Computed values

monoclinic Ga$_{2}$O$_{3}$, Ca-N pair ($\mathrm{Ca_{Ga}}$–$\mathrm{N_{O}}$), charge +3, spin 1/2, on the O site with 3 Ga at a mean 1.91 Å and the Ga site with 6 O at a mean 2.00 Å, about C1 symmetry, nucleus: Ca with 5 O at 2.13 to 2.33 Å, part of the defect, 3.39 Å from the atom with the most spin by r2SCAN on HSE06 geometries -> ⁴³Ca quadrupolar coupling constant C$_{Q}$ -8.47 MHz, integrated spin magnetization in the atom's Voronoi volume 0.003 electrons
alpha-Al$_{2}$O$_{3}$, Ca-Cu pair ($\mathrm{Ca_{Al}}$–$\mathrm{Cu_{i}}$), charge +2, spin 1, about C1 symmetry, nucleus: Ca with 6 O at 2.05 to 2.33 Å, part of the defect, 3.88 Å from the atom with the most spin by PBEsol on HSE06 geometries -> ⁴³Ca quadrupolar coupling constant C$_{Q}$ -4.41 MHz, integrated spin magnetization in the atom's Voronoi volume 0.003 electrons
baddeleyite (ZrO$_{2}$), Ca-H pair ($\mathrm{Ca_{Zr}}$–$\mathrm{H_{i}}$), charge 0, spin 1/2, about C1 symmetry, nucleus: Ca with 1 H at 2.21 Å and 7 O at 2.22 to 2.50 Å, part of the defect, 2.5 Å from the atom with the most spin by r2SCAN on HSE06 geometries (remark: this charge is never the stable one) -> ⁴³Ca quadrupolar coupling constant C$_{Q}$ -1.48 MHz, integrated spin magnetization in the atom's Voronoi volume 0.006 electrons
cubic Y$_{2}$O$_{3}$, Ca-N pair ($\mathrm{Ca_{Y}}$–$\mathrm{N_{O}}$), charge +1, spin 1/2, on the Y site with 6 O at a mean 2.28 Å, about C1 symmetry, nucleus: Ca with 5 O at 2.27 to 2.33 Å and 1 N at 2.36 Å, part of the defect, 2.36 Å from the atom with the most spin by PBEsol on HSE06 geometries -> ⁴³Ca quadrupolar coupling constant C$_{Q}$ -2.29 MHz, integrated spin magnetization in the atom's Voronoi volume 0.016 electrons